At the HSE06 level, NaInO2 (sodium indium oxide) (R-3m) shows a net moment of 0.00 μB per atom.

According to r²SCAN, YTe (P4/nmm) has a net moment of 0.00 μB per atom.